Task: estimate the HSE06+D3(BJ) result for magnesium metastannate (P2₁/m, monoclinic) (biaxially strained by -1.5% in the (001) plane).
Answer: calculated energy gap 3.30 eV
As measured, MgSnO3 (phase not stated) has an optical gap of 3.38 eV (film, direct allowed, spray-deposited from 1:1 Mg:Sn solution, annealed at 500 C, Tauc plot).

Q: What does LDA give for MoSiGe (P3₂12, trigonal) (biaxially strained by +0.75% in the (0001) plane)?
A: The calculated energy gap is 0.00 eV.

Task: estimate the HSE06 result for the Y-Pd-Li-Ag compound Y₆Pd₂LiAg₃ (I4mm, tetragonal).
Answer: calculated energy gap 0.00 eV

Task: estimate the revTPSS result for the Sn-Pb compound Sn₇Pb (P4̄3m, cubic).
Answer: calculated energy gap 0.00 eV

Task: estimate the rev-vdW-DF2 result for GeSi₅C₆ (P3m1, trigonal).
Answer: calculated energy gap 1.70 eV

Q: What does HSE06 give for Hf₂InN (hafnium indium nitride) (R3̄m, rhombohedral)?
A: The calculated energy gap is 0.00 eV.

Q: What does HSE06 give for Al₃NP₂ (Imm2, orthorhombic)?
A: The calculated energy gap is 1.05 eV.

Task: estimate the EV93 result for Sc2In2AlN5 (R3m).
Answer: calculated energy gap 1.96 eV